Computed values

| formula | method | remark | activation energy for adatom hopping along the easiest direction [eV] |
|---|---|---|---|
| single Pt adatom on Cl-terminated Si(111) (one Cl per surface Si atom) | HSE06//r2SCAN+rVV10 | the same calculation in r2SCAN+rVV10 missed its lab check on barriers; the adatom is metastable, as it's lower once it enters or rearranges the surface; it may sink or react before it hops; it lies within the top layers, so is no ordinary adatom; the saddle lies beneath the surface | 0.440 |
| single Co adatom on 1.5% biaxially tensile-strained Mo(110) | DFT-PBEsol | not checked against measurements; functionals disagree on its spin | 0.525 |
| single platinum adatom on copper (111) subjected to 1.5% in-plane biaxial compression | r2SCAN+rVV10 | not checked against measurements | 0.042 |